Relaxed structures from a DFT study of Si2H6 adsorbed on Si-terminated tetragonal WSi2(112) precovered with 6.4 Br per nm²

They can include metastable forms and reference structures, such as a clean host or a free molecule. Learned potentials proposed many of the starting structures, and made any amorphous part.

A slab (Br8H6Si62W24), relaxed in rev-vdW-DF2 with the first 48 atoms held:
100
Lattice="12.8777 0 0 -3.2607 9.6582 0 0 0 27.5" pbc="T T F"
Si 3.079 3.092 6
Si 9.518 3.092 6
Si -0.154 6.311 6
Si 6.285 6.311 6
Si 3.051 9.531 6
Si 9.49 9.531 6
Si 5.51 2.3 6.67
Si 11.949 2.3 6.67
Si 2.276 5.519 6.67
Si 8.715 5.519 6.67
Si -0.957 8.739 6.67
Si 5.482 8.739 6.67
W 1.479 1.485 7.322
W 7.918 1.485 7.322
W 4.685 4.705 7.322
W 11.124 4.705 7.322
W 1.451 7.924 7.322
W 7.89 7.924 7.322
Si 3.887 0.671 7.973
Si 10.326 0.671 7.973
Si 0.654 3.89 7.973
Si 7.093 3.89 7.973
Si 3.86 7.109 7.973
Si 10.299 7.109 7.973
Si 3.085 3.098 8.643
Si 9.524 3.098 8.643
Si -0.148 6.317 8.643
Si 6.29 6.317 8.643
Si 3.057 9.537 8.643
Si 9.496 9.537 8.643
W 5.493 2.283 9.294
W 11.932 2.283 9.294
W 2.26 5.503 9.294
W 8.699 5.503 9.294
W -0.973 8.722 9.294
W 5.465 8.722 9.294
Si 1.462 1.468 9.946
Si 7.901 1.468 9.946
Si 4.668 4.688 9.946
Si 11.107 4.688 9.946
Si 1.435 7.907 9.946
Si 7.874 7.907 9.946
Si 3.893 0.676 10.616
Si 10.332 0.676 10.616
Si 0.66 3.896 10.616
Si 7.099 3.896 10.616
Si 3.866 7.115 10.616
Si 10.304 7.115 10.616
W 3.085 3.077 11.283
W 9.504 3.091 11.268
W -0.14 6.321 11.262
W 6.287 6.299 11.277
W 3.04 9.54 11.258
W 9.505 9.533 11.252
Si 5.435 2.346 11.9
Si 11.969 2.291 11.865
Si 2.295 5.521 11.893
Si 8.7 5.504 11.879
Si -0.96 8.736 11.882
Si 5.445 8.735 11.907
Si 8.056 1.419 12.608
Si 1.462 7.944 12.626
Si 1.461 1.446 12.758
Si 4.688 4.693 12.833
Si 11.105 4.677 12.772
Si 7.883 7.89 12.765
W 10.399 0.683 13.136
W 0.649 3.91 13.114
W 10.315 7.109 13.118
W 7.153 3.945 13.239
W 3.868 7.146 13.195
W 3.901 0.606 13.271
Si -0.16 6.261 13.848
Si 9.569 3.033 13.87
Si 2.947 3.299 13.868
Si 6.282 6.275 13.876
Si 9.492 9.473 13.857
Si 6.219 1.556 14.016
Si 12.053 2.322 14.482
Si 8.989 5.467 14.488
Si 2.217 5.64 14.541
Si -0.937 8.584 14.502
Si 5.836 8.606 14.503
Si 2.709 8.95 14.573
Br 3.364 1.855 15.661
Br 6.633 3.098 15.788
Br 12.056 2.284 16.741
Br 9.013 5.48 16.747
Br -1.226 8.487 16.749
Br 6.09 8.726 16.742
Br 2.041 5.288 16.778
Br 2.434 8.953 16.82
H 5.344 5.578 17.07
Si 5.29 5.511 18.562
H 3.461 2.874 18.745
H 5.827 2.368 18.815
H 6.628 5.901 19.104
H 4.269 6.479 19.058
Si 4.781 3.332 19.278
H 4.728 3.283 20.77

A slab (Br8H6Si62W24), relaxed in rev-vdW-DF2 with the first 48 atoms held:
100
Lattice="12.8777 0 0 -3.2607 9.6582 0 0 0 27.5" pbc="T T F"
Si 3.079 3.092 6
Si 9.518 3.092 6
Si -0.154 6.311 6
Si 6.285 6.311 6
Si 3.051 9.531 6
Si 9.49 9.531 6
Si 5.51 2.3 6.67
Si 11.949 2.3 6.67
Si 2.276 5.519 6.67
Si 8.715 5.519 6.67
Si -0.957 8.739 6.67
Si 5.482 8.739 6.67
W 1.479 1.485 7.322
W 7.918 1.485 7.322
W 4.685 4.705 7.322
W 11.124 4.705 7.322
W 1.451 7.924 7.322
W 7.89 7.924 7.322
Si 3.887 0.671 7.973
Si 10.326 0.671 7.973
Si 0.654 3.89 7.973
Si 7.093 3.89 7.973
Si 3.86 7.109 7.973
Si 10.299 7.109 7.973
Si 3.085 3.098 8.643
Si 9.524 3.098 8.643
Si -0.148 6.317 8.643
Si 6.29 6.317 8.643
Si 3.057 9.537 8.643
Si 9.496 9.537 8.643
W 5.493 2.283 9.294
W 11.932 2.283 9.294
W 2.26 5.503 9.294
W 8.699 5.503 9.294
W -0.973 8.722 9.294
W 5.465 8.722 9.294
Si 1.462 1.468 9.946
Si 7.901 1.468 9.946
Si 4.668 4.688 9.946
Si 11.107 4.688 9.946
Si 1.435 7.907 9.946
Si 7.874 7.907 9.946
Si 3.893 0.676 10.616
Si 10.332 0.676 10.616
Si 0.66 3.896 10.616
Si 7.099 3.896 10.616
Si 3.866 7.115 10.616
Si 10.304 7.115 10.616
W 3.084 3.077 11.276
W 9.504 3.09 11.273
W -0.138 6.321 11.265
W 6.288 6.3 11.263
W 3.04 9.541 11.259
W 9.504 9.533 11.253
Si 5.435 2.344 11.896
Si 11.967 2.291 11.869
Si 2.294 5.521 11.892
Si 8.703 5.505 11.878
Si -0.961 8.735 11.884
Si 5.449 8.736 11.908
Si 8.052 1.419 12.617
Si 1.465 7.943 12.631
Si 1.458 1.442 12.759
Si 4.679 4.691 12.82
Si 11.107 4.675 12.781
Si 7.883 7.889 12.763
W 10.397 0.682 13.145
W 0.656 3.909 13.119
W 10.314 7.108 13.119
W 7.148 3.951 13.23
W 3.874 7.148 13.186
W 3.898 0.607 13.275
Si 6.28 6.276 13.847
Si 9.564 3.031 13.879
Si 2.958 3.263 13.864
Si -0.147 6.252 13.855
Si 9.495 9.467 13.861
Si 6.203 1.576 14.023
Si 12.069 2.307 14.485
Si 8.986 5.462 14.487
Si 2.289 5.6 14.54
Si -0.913 8.554 14.503
Si 5.857 8.588 14.517
Si 2.725 8.962 14.566
Br 3.326 1.824 15.675
Br 6.515 3.192 15.761
Br 12.08 2.276 16.744
Br 8.983 5.482 16.748
Br -1.201 8.444 16.75
Br 2.299 5.289 16.784
Br 6.101 8.452 16.758
Br 2.461 8.983 16.818
H 8.735 1.98 17.684
H 5.216 2.178 18.724
H 6.175 4.397 18.864
Si 8.39 2.1 19.13
Si 6.245 3.011 19.421
H 8.452 0.743 19.753
H 9.402 2.977 19.793
H 5.901 3.065 20.874

A slab (Br8H6Si62W24), relaxed in rev-vdW-DF2 with the first 48 atoms held:
100
Lattice="12.8777 0 0 -3.2607 9.6582 0 0 0 27.5" pbc="T T F"
Si 3.079 3.092 6
Si 9.518 3.092 6
Si -0.154 6.311 6
Si 6.285 6.311 6
Si 3.051 9.531 6
Si 9.49 9.531 6
Si 5.51 2.3 6.67
Si 11.949 2.3 6.67
Si 2.276 5.519 6.67
Si 8.715 5.519 6.67
Si -0.957 8.739 6.67
Si 5.482 8.739 6.67
W 1.479 1.485 7.322
W 7.918 1.485 7.322
W 4.685 4.705 7.322
W 11.124 4.705 7.322
W 1.451 7.924 7.322
W 7.89 7.924 7.322
Si 3.887 0.671 7.973
Si 10.326 0.671 7.973
Si 0.654 3.89 7.973
Si 7.093 3.89 7.973
Si 3.86 7.109 7.973
Si 10.299 7.109 7.973
Si 3.085 3.098 8.643
Si 9.524 3.098 8.643
Si -0.148 6.317 8.643
Si 6.29 6.317 8.643
Si 3.057 9.537 8.643
Si 9.496 9.537 8.643
W 5.493 2.283 9.294
W 11.932 2.283 9.294
W 2.26 5.503 9.294
W 8.699 5.503 9.294
W -0.973 8.722 9.294
W 5.465 8.722 9.294
Si 1.462 1.468 9.946
Si 7.901 1.468 9.946
Si 4.668 4.688 9.946
Si 11.107 4.688 9.946
Si 1.435 7.907 9.946
Si 7.874 7.907 9.946
Si 3.893 0.676 10.616
Si 10.332 0.676 10.616
Si 0.66 3.896 10.616
Si 7.099 3.896 10.616
Si 3.866 7.115 10.616
Si 10.304 7.115 10.616
W 3.085 3.077 11.283
W 9.504 3.091 11.269
W -0.14 6.321 11.261
W 6.287 6.299 11.275
W 3.04 9.54 11.258
W 9.505 9.534 11.252
Si 5.436 2.345 11.9
Si 11.969 2.291 11.865
Si 2.295 5.522 11.893
Si 8.7 5.504 11.879
Si -0.96 8.736 11.882
Si 5.445 8.735 11.908
Si 8.055 1.419 12.609
Si 1.462 7.944 12.627
Si 1.461 1.446 12.759
Si 4.688 4.692 12.832
Si 11.105 4.677 12.772
Si 7.883 7.89 12.765
W 10.399 0.683 13.136
W 0.649 3.91 13.114
W 10.315 7.11 13.117
W 7.153 3.945 13.24
W 3.869 7.146 13.195
W 3.901 0.607 13.272
Si -0.16 6.261 13.847
Si 9.568 3.033 13.871
Si 2.947 3.297 13.869
Si 6.281 6.275 13.873
Si 9.492 9.473 13.857
Si 6.217 1.563 14.021
Si 12.052 2.322 14.482
Si 8.991 5.467 14.487
Si 2.219 5.639 14.54
Si -0.934 8.582 14.502
Si 5.843 8.602 14.504
Si 2.715 8.955 14.569
Br 3.361 1.857 15.665
Br 6.627 3.104 15.794
Br 12.05 2.282 16.741
Br 9.02 5.483 16.744
Br -1.217 8.479 16.749
Br 6.098 8.69 16.745
Br 2.03 5.295 16.776
Br 2.443 8.955 16.818
H 5.296 5.624 17.166
Si 5.256 5.205 18.599
H 4.574 3.876 18.684
H 6.662 5.033 19.079
H 2.726 6.922 19.59
H 4.825 8.12 19.825
Si 4.168 6.784 19.951
H 4.26 6.346 21.376

A slab (Br8H6Si62W24), relaxed in rev-vdW-DF2 with the first 48 atoms held:
100
Lattice="12.8777 0 0 -3.2607 9.6582 0 0 0 27.5" pbc="T T F"
Si 3.079 3.092 6
Si 9.518 3.092 6
Si -0.154 6.311 6
Si 6.285 6.311 6
Si 3.051 9.531 6
Si 9.49 9.531 6
Si 5.51 2.3 6.67
Si 11.949 2.3 6.67
Si 2.276 5.519 6.67
Si 8.715 5.519 6.67
Si -0.957 8.739 6.67
Si 5.482 8.739 6.67
W 1.479 1.485 7.322
W 7.918 1.485 7.322
W 4.685 4.705 7.322
W 11.124 4.705 7.322
W 1.451 7.924 7.322
W 7.89 7.924 7.322
Si 3.887 0.671 7.973
Si 10.326 0.671 7.973
Si 0.654 3.89 7.973
Si 7.093 3.89 7.973
Si 3.86 7.109 7.973
Si 10.299 7.109 7.973
Si 3.085 3.098 8.643
Si 9.524 3.098 8.643
Si -0.148 6.317 8.643
Si 6.29 6.317 8.643
Si 3.057 9.537 8.643
Si 9.496 9.537 8.643
W 5.493 2.283 9.294
W 11.932 2.283 9.294
W 2.26 5.503 9.294
W 8.699 5.503 9.294
W -0.973 8.722 9.294
W 5.465 8.722 9.294
Si 1.462 1.468 9.946
Si 7.901 1.468 9.946
Si 4.668 4.688 9.946
Si 11.107 4.688 9.946
Si 1.435 7.907 9.946
Si 7.874 7.907 9.946
Si 3.893 0.676 10.616
Si 10.332 0.676 10.616
Si 0.66 3.896 10.616
Si 7.099 3.896 10.616
Si 3.866 7.115 10.616
Si 10.304 7.115 10.616
W 3.084 3.077 11.276
W 9.504 3.09 11.273
W -0.138 6.321 11.265
W 6.288 6.3 11.263
W 3.04 9.541 11.259
W 9.504 9.533 11.253
Si 5.435 2.345 11.896
Si 11.967 2.291 11.869
Si 2.294 5.521 11.892
Si 8.703 5.505 11.878
Si -0.961 8.735 11.884
Si 5.449 8.736 11.908
Si 8.052 1.419 12.618
Si 1.465 7.943 12.631
Si 1.458 1.442 12.759
Si 4.679 4.691 12.82
Si 11.107 4.676 12.781
Si 7.883 7.889 12.763
W 10.397 0.682 13.145
W 0.656 3.908 13.119
W 10.313 7.108 13.119
W 7.147 3.952 13.229
W 3.874 7.148 13.186
W 3.898 0.607 13.275
Si 6.28 6.276 13.846
Si 9.564 3.031 13.879
Si 2.958 3.262 13.864
Si -0.147 6.252 13.854
Si 9.495 9.467 13.861
Si 6.202 1.577 14.023
Si 12.07 2.305 14.485
Si 8.984 5.463 14.488
Si 2.291 5.598 14.539
Si -0.912 8.553 14.503
Si 5.857 8.588 14.516
Si 2.726 8.963 14.566
Br 3.324 1.822 15.675
Br 6.506 3.197 15.759
Br 12.085 2.275 16.745
Br 8.98 5.484 16.749
Br -1.2 8.442 16.75
Br 2.302 5.289 16.784
Br 6.101 8.448 16.757
Br 2.462 8.984 16.818
H 8.742 1.983 17.648
H 5.235 2.17 18.726
H 6.194 4.389 18.872
Si 8.413 2.091 19.098
Si 6.27 2.999 19.418
H 8.481 0.729 19.71
H 9.432 2.963 19.757
H 5.942 3.043 20.875
